DFT results

At the HSE06 on r2SCAN geometries level, a Ga atom (bonded to 4 O; 3.26 Å from the defect) at an O vacancy holding two H (charge +2; as one H on metal and a hydroxyl; the missing O was bonded to 3 Ga; nearest metals Ga at 1.8 Å, Ga at 1.8 Å, Ga at 2.6 Å, Ga at 3.1 Å and Ga at 3.5 Å) in amorphous Ga2O3 (remark: such values missed their lab check; a learned potential made the glass) shows a quadrupole coupling C_Q of ⁷¹Ga of 23.0 MHz. At the HSE06 on r2SCAN geometries level, a Ga atom (neighbours O at 1.91, 1.93, 1.96 and 2.17 Å; H at 1.67 Å; nearest metal Ga at 3.10 Å; 1.67 Å from the defect) at an O vacancy holding one H (charge +1; as H on metal; the missing O was bonded to 1 In, 1 Ga and 1 Zn; nearest metals Ga at 2.0 Å, In at 2.3 Å, Zn at 2.5 Å, Ga at 2.8 Å and Ga at 3.2 Å) in amorphous InGaZnO4 (remark: such values missed their lab check; a learned potential made the glass) shows a quadrupole coupling C_Q of ⁷¹Ga of -21.7 MHz and a field-gradient asymmetry η of 0.21.